Simulation summary

tetragonal ordered LaIn0.75Ga0.25 (P4/mmm, no. 123) / r2SCAN / plasma frequency 3.06 eV / rms Fermi velocity 5.22 ×10⁵ m/s / resistivity times mean free path 34.7 ×10⁻¹⁶ Ω m² / lowest plasma frequency 2.69 eV / highest plasma frequency 3.23 eV / resistivity times mean free path along best axis 29.8 ×10⁻¹⁶ Ω m²
Li3TeSe3Cl (R3m) / r²SCAN+rVV10 / hole mass (in the ab plane) 0.96 m_e / hole mass (along c) 2.3 m_e
monoclinic Zn2MgBa2 (C2/c, no. 15) / r2SCAN / interband ε2 (0.5 eV) 77 / interband ε2 (0.75 eV) 53 / interband ε2 (1 eV) 35 / interband ε2 (1.25 eV) 28 / interband ε2 (1.5 eV) 20 / interband ε2 (2 eV) 9.0
triclinic Cu3MnSe4O12 (P-1, no. 2) / r²SCAN+U / elastic constant (C45) -1.5 GPa / elastic constant (C46) 0.9 GPa / elastic constant (C56) 2.7 GPa
monoclinic AgCsAsSe3 (C2/m, no. 12) / r²SCAN+rVV10 / field gradient Vzz (As) -1.97 ×10²¹ V/m² / field gradient's asymmetry (As) 0.09 / quadrupole coupling size (As) 14.8 MHz / highest NQR line (As) 7.40 MHz
cubic Mn2AgTe4 (Fd-3m, no. 227) / r²SCAN+rVV10 / site moments (Ag) -0.06 μB / site moments (Mn) 3.92 μB / site moments (Te) -0.17 μB
monoclinic FeMn3P4 (Pm, no. 6) / r2SCAN / electrons per atom (filled shells, Mn 3d) 5.9 / band centre from the Fermi level (filled shells, Mn 3d) -2.62 eV / electrons per atom (filled shells, Fe 3d) 7.0 / band centre from the Fermi level (filled shells, Fe 3d) -2.55 eV / electrons per atom (filled shells, P 3p) 3.6 / band centre from the Fermi level (filled shells, P 3p) -4.92 eV
orthorhombic SnAu5Ca6 (Immm, no. 71) / r2SCAN / interband ε2 (3 eV) 7.2 / interband ε2 (5 eV) 4.6
rhombohedral IrS2Br (R-3m, no. 166) / r2SCAN / electron effective mass 0.58 electron masses
tetragonal Al4RhLaGe2 (P4/mmm, no. 123) / r2SCAN / colour CIELAB (L*) 78 / colour CIELAB (a*) 2 / colour CIELAB (b*) 2 / colour CIELAB (C*) 3
rhombohedral Pd3RhMg4 (R-3m, no. 166) / r2SCAN (remark: metallic, and in good metals electrons carry most of the heat) / bulk over shear modulus 2.11 / longitudinal sound speed 5.07 km/s / transverse sound speed 2.73 km/s / mean sound speed 3.05 km/s / Debye temperature 366 K / minimum lattice thermal conductivity 0.95 W/(m K)
tetragonal GaPt7Ca2P3 (I-4m2, no. 119) / r2SCAN / reflectance (450 nm) 48 % / reflectance (550 nm) 52 % / reflectance (633 nm) 58 % / reflectance (650 nm) 58 %
orthorhombic Ca3Sb4 (Fdd2, no. 43) / r²SCAN+rVV10 / states at the Fermi level 0.23 per eV per atom
monoclinic KRb5H6 (C2/m, no. 12) / r²SCAN+rVV10 / electron mass (at 10° from the normal to the ab plane) 0.47 m_e / electron mass (at 10° from a) 0.50 m_e / electron mass (along b) 0.52 m_e
triclinic CrMnLa2O6 (P-1, no. 2) / r²SCAN+U / electron density of states mass 2.1 m_e / effective density of conduction states at 300 K 7.5e+19 per cm³ / distance to the next conduction band of its spin 0.25 eV / hole mass 1.6 m_e / hole density of states mass 2.6 m_e / effective density of valence states at 300 K 1e+20 per cm³
monoclinic GaCuNaF6 (C2/c, no. 15) / r²SCAN+U / field gradient Vzz (Na) 0.50 ×10²¹ V/m² / field gradient's asymmetry (Na) 0.41 / quadrupole coupling size (Na) 1.26 MHz / highest NQR line (Na) 0.647 MHz / field gradient Vzz (Cu) 29.9 ×10²¹ V/m² / field gradient's asymmetry (Cu) 0.07
tetragonal LuAgRb2F6 (I4/m, no. 87) / r2SCAN / gap slope with pressure -24.4 meV/GPa / theoretical gap slope with log volume 1.08 eV / theoretical least direct gap slope with log volume 0.82 eV / hydrostatic bulk modulus 44.3 GPa
tetragonal CdKCsF4 (I4mm, no. 107) / r2SCAN / theoretical least direct gap 5.63 eV
orthorhombic Pt5RuSc6 (Cmmm, no. 65) / r2SCAN / elastic constant (C44) 58.6 GPa / elastic constant (C55) 59.5 GPa / elastic constant (C66) 12.5 GPa
YAg7Ga5 (Imm2) / r2SCAN / states at the Fermi level 0.29 per eV per atom
monoclinic phosphorus oxynitride (Cc, no. 9) / r2SCAN / electron effective mass 1.10 electron masses
hexagonal Cu2Ni3Ac (P6/mmm, no. 191) / r2SCAN / nearest neighbours (Ni–Cu) 2.46 Å / nearest neighbours (Ac–Cu) 2.98 Å
Co5Ga (C2/m) / r2SCAN / bulk modulus 188 GPa
cubic In2BaO4 (Fd-3m, no. 227) / r2SCAN / electrons per atom (filled shells, O 2p) 5.1 / band centre from the valence band top (filled shells, O 2p) -1.50 eV
Fr2TlAsCl6 (Fm-3m) / r²SCAN+rVV10 / nearest neighbours (As–Cl) 2.49 Å / nearest neighbours (Tl–Cl) 2.96 Å / nearest neighbours (Fr–Cl) 3.87 Å
orthorhombic Au3Pt2Ba3 (Cmcm, no. 63) / r2SCAN / nearest neighbours (Pt–Au) 2.72 Å / nearest neighbours (Ba–Au) 3.31 Å / nearest neighbours (Ba–Pt) 3.33 Å
rhombohedral ordered K0.5Na0.5BH4 (R-3m, no. 166) / r²SCAN+SOC / valence spin splitting 0.00 meV / valence spin splitting coefficient α 0.00 eV Å / conduction spin splitting 0.00 meV / conduction spin splitting coefficient α 0.00 eV Å
hexagonal MoNb2B6 (P6/mmm, no. 191) / r2SCAN / formation energy -0.6 eV per atom
rhombohedral PbCdSe2O8 (R-3, no. 148) / r2SCAN / electron density of states mass 0.65 m_e / effective density of conduction states at 300 K 1.3e+19 per cm³ / distance to the next conduction band 1.28 eV / hole mass 5.6 m_e / hole density of states mass 11 m_e / effective density of valence states at 300 K 9.4e+20 per cm³
hexagonal NiHf2P2 (P63/mmc, no. 194) / r2SCAN (remark: metallic, and in good metals electrons carry most of the heat) / bulk over shear modulus 1.88 / longitudinal sound speed 5.45 km/s / transverse sound speed 3.04 km/s / mean sound speed 3.39 km/s / Debye temperature 404 K / minimum lattice thermal conductivity 1.0 W/(m K)
orthorhombic Yb3O4Br (Cmcm, no. 63) / r2SCAN / field gradient Vzz (Br) -9.19 ×10²¹ V/m² / field gradient's asymmetry (Br) 0.55 / quadrupole coupling size (Br) 68.6 MHz / highest NQR line (Br) 36.0 MHz
cubic Co6Mg2C (Fm-3m, no. 225) / r2SCAN / field gradient Vzz (Mg) 0.00 ×10²¹ V/m² / field gradient Vzz (Co) -6.50 ×10²¹ V/m² / field gradient's asymmetry (Co) 0.00 / quadrupole coupling size (Co) 66.0 MHz / highest NQR line (Co) 14.1 MHz / field gradient Vzz (C) 0.00 ×10²¹ V/m²